Calculated properties

[HISS] β-Si3N4 in P63/m, Mg on Si's site, net spin 2 μB at charge 0 and 1 μB at charge -1 (remark: such values missed their lab check): effective vibrational energy ħΩ of the charge 0 state along the 0/-1 configuration coordinate = 67 meV, reorganisation energy λ for q = -1, starting at the q = 0 equilibrium geometry = 1.01 eV, Huang–Rhys factor in charge state -1, starting from the geometry of charge state 0 = 12, effective vibrational energy ħΩ of the charge -1 state along the 0/-1 configuration coordinate = 75 meV, luminescence band width at 0 K for capture of an electron by the defect with charge 0 = 0.69 eV
[hybrid DFT (HSE06)] monoclinic hafnium dioxide, point defect Br(O), at the O site with 3 Hf neighbors (average distance 2.08 Å), spin moment 0 μB in the +5 charge state and 1 μB in the +4 charge state (remark: it has rearranged away from the named sites; one charge is never the lowest (negative U); an unsure charge correction; such values missed their lab check): effective vibrational energy ħΩ of the charge +5 state along the +5/+4 configuration coordinate = 55 meV, reorganisation energy λ for q = +4, starting at the q = +5 equilibrium geometry = 2.11 eV, Huang–Rhys factor in charge state +4, starting from the geometry of charge state +5 = 65, effective vibrational energy ħΩ of the charge +4 state along the +5/+4 configuration coordinate = 30 meV, luminescence band width at 0 K for capture of an electron by the defect with charge +5 = 0.70 eV
[DFT (r2SCAN)] α-quartz SiO2 in P3221, Ga on Si's site next to interstitial H, net spin 1 μB at charge +1 and 0 μB at charge 0 (remark: one charge would lose its carrier to a band; depends on the cell's size; such values missed their lab check): effective vibrational energy ħΩ of the charge +1 state along the +1/0 configuration coordinate = 22 meV, reorganisation energy λ for q = 0, starting at the q = +1 equilibrium geometry = 0.46 eV, Huang–Rhys factor in charge state 0, starting from the geometry of charge state +1 = 6.9, effective vibrational energy ħΩ of the charge 0 state along the +1/0 configuration coordinate = 30 meV, luminescence band width at 0 K for capture of an electron by the defect with charge +1 = 0.51 eV
[DFT (r2SCAN)] monoclinic ZrO2 in P21/c, interstitial F, net spin 1 μB at charge 0 and 0 μB at charge -1, in a metastable form at charge 0 (remark: such values missed their lab check): effective vibrational energy ħΩ of the charge 0 state along the 0/-1 configuration coordinate = 35 meV, reorganisation energy λ for q = -1, starting at the q = 0 equilibrium geometry = 1.47 eV, Huang–Rhys factor in charge state -1, starting from the geometry of charge state 0 = 34, effective vibrational energy ħΩ of the charge -1 state along the 0/-1 configuration coordinate = 39 meV, luminescence band width at 0 K for capture of an electron by the defect with charge 0 = 0.64 eV
[DFT (r2SCAN)] indium gallium zinc oxide (InGaZnO4) in P2/m, point defect N(i), ordered cations, spin moment of 0 μB in the +5 charge state and 1 μB in the +4 charge state (remark: one charge is never the lowest (negative U); an unsure charge correction; one charge would lose its carrier to a band; such values missed their lab check): effective vibrational energy ħΩ of the charge +5 state along the +5/+4 configuration coordinate = 23 meV, reorganisation energy λ for q = +4, starting at the q = +5 equilibrium geometry = 1.48 eV, Huang–Rhys factor in charge state +4, starting from the geometry of charge state +5 = 54, effective vibrational energy ħΩ of the charge +4 state along the +5/+4 configuration coordinate = 24 meV